Simulation summary

crystal & space group & case & functional & remark & result \\
\hline
Sr2MgZn & - & (110) film, about 8 Å thick, with Tl for the outermost Mg & PBEsol & doubtful & electronic DOS in a window of about ±0.2 eV centered on the Fermi energy 1.053 states/eV per atom \\
CrIr$_3$ & Pmmn & - & OFR2 & - & electronic DOS in a window of about ±0.2 eV centered on the Fermi energy 0.918 states/eV per atom \\
Hf4VGa3 & I4/mcm & (100) surface, 10.4 Å film & r²SCAN & - & electronic DOS in a window of about ±0.2 eV centered on the Fermi energy 0.926 states/eV per atom \\
CsMoTeO6 & P312 & (11-20) surface, 5.4 Å film & PBEsol & doubtful & electronic DOS in a window of about ±0.2 eV centered on the Fermi energy 0.034 states/eV per atom \\
Ga$_2$AlNAs$_2$ & Cm & - & r²SCAN & - & electronic DOS in a window of about ±0.2 eV centered on the Fermi energy 0.018 states/eV per atom \\
Nb2Ru3In & P4/mmm & - & HSE06 & - & electronic DOS in a window of about ±0.2 eV centered on the Fermi energy 0.661 states/eV per atom \\
PdAuSn(110) & I4mm & 7.5-Å-thick slab & HSE06 & - & electronic DOS in a window of about ±0.2 eV centered on the Fermi energy 0.342 states/eV per atom \\
CrIr5 & P-62m & (10-10) surface, 12.2 Å film & PBEsol & - & electronic DOS in a window of about ±0.2 eV centered on the Fermi energy 1.250 states/eV per atom \\
Co$_4$InO$_8$(001) & F-43m & 12.2-Å-thick slab & r²SCAN & doubtful: the run may have ended in a false, metastable or unconverged electronic or spin state & electronic DOS in a window of about ±0.2 eV centered on the Fermi energy 0.582 states/eV per atom; spin polarisation of the electronic states near the Fermi level 1.25 % \\
LaPdGe$_2$Si(100) & I4mm & 4.4-Å-thick slab & HSE12s & doubtful & electronic DOS in a window of about ±0.2 eV centered on the Fermi energy 0.419 states/eV per atom \\
In$_2$Sn$_5$(100) & Immm & 8.5-Å-thick slab & HSE12 & doubtful & electronic DOS in a window of about ±0.2 eV centered on the Fermi energy 0.276 states/eV per atom \\
Ir$_3$RhIn$_4$(100) & I4/mmm & 4.6-Å-thick slab & PBEsol & doubtful & electronic DOS in a window of about ±0.2 eV centered on the Fermi energy 0.966 states/eV per atom \\
HfNb$_2$Sn(010) & P2$_1$/m & 7.2-Å-thick slab & SCAN+rVV10 & - & electronic DOS in a window of about ±0.2 eV centered on the Fermi energy 1.149 states/eV per atom \\
YbPdBi(110) & F-43m & 9.4-Å-thick slab & HSE06 & - & electronic DOS in a window of about ±0.2 eV centered on the Fermi energy 0.575 states/eV per atom \\
Ta$_5$Fe(101) & P4/mmm & 12.1-Å-thick slab & AM05 & - & electronic DOS in a window of about ±0.2 eV centered on the Fermi energy 0.968 states/eV per atom; spin polarisation of the electronic states near the Fermi level 1.07 %; maximum local spin moment 0.572 μB \\
TaNb$_2$Ge$_6$(001) & C222 & 6.7-Å-thick slab & PBEsol & - & electronic DOS in a window of about ±0.2 eV centered on the Fermi energy 0.990 states/eV per atom \\